N_O + H near the interface of amorphous Al2O3 on amorphous In3GaZn2O8 (6.9 Å deep in a-In3GaZn2O8, measured from interface 1) was studied in HISS (remark: one site in one model; a metastable level in HSE06; the same calculation in HSE06 missed its lab check), where its +1/0 CTL referenced to the VBM of amorphous In3GaZn2O8 equals 1.30 eV.
Within r2SCAN meta-GGA, InN (space group P63mc) with 2.78% Si occupancy of the In sites (8.9×10²⁰ Si atoms per cm³) (periodically doped with neutral impurities, r2SCAN cell parameters from before doping, excluding SOC) (remark: not checked against measurements) is found to have a Fermi level relative to the conduction band minimum in the rigid-band model of the undoped host with the same number of electrons of 1.582 eV and a rigid-band density of states at the Fermi level of the undoped host at the same electron concentration of 1.7e+21 per eV per cm³.
the reaction TiI4* → TiI3* + I* on Al-terminated γ-TiAl(110) precovered with 8.8 H per nm² (lateral cell area: 1.37 nm²) was studied in harmonic transition-state theory on optB88-vdW//rev-vdW-DF2 (remark: the same calculation in rev-vdW-DF2 missed its lab check on clean surfaces' barriers; may be too fast, as any rise to the separated fragments isn't counted; DFT didn't follow the whole path), where its lg(k_fwd/s⁻¹) at 200 °C equals 10.6, its lg(k_fwd/s⁻¹) at 300 °C equals 10.9, its lg(k_fwd/s⁻¹) at 400 °C equals 11.1 and its log10 of the reactive sticking coefficient at 300 °C, neglecting site blocking by the layer equals 0.0.
Within PBEsol (partly with r2SCAN force constants) + T-matrix and Boltzmann transport, Mg on Hf's site in monoclinic HfO2 [P21/c] (charge +1, 1 unpaired electron, no free-carrier scattering, 1e20 defects/cm³) (remark: the same calculation in r2SCAN missed its lab check on dopants that give free carriers; the defect's scattering is probably a little low; leaves out scattering by the defect's spin or reorientation; the host's anharmonic force constants fit less well than usual; rough, as a distortion around the defect is nearly unstable) is found to have a mode-averaged phonon-defect scattering rate at ν = 1.5 THz of 120 ns⁻¹, a mode-averaged phonon-defect scattering rate at ν = 2 THz of 140 ns⁻¹, a mode-averaged phonon-defect scattering rate at ν = 3 THz of 84 ns⁻¹, a mode-averaged phonon-defect scattering rate at ν = 4 THz of 110 ns⁻¹, a mode-averaged phonon-defect scattering rate at ν = 6 THz of 140 ns⁻¹ and a mode-averaged phonon-defect scattering rate at ν = 8 THz of 140 ns⁻¹.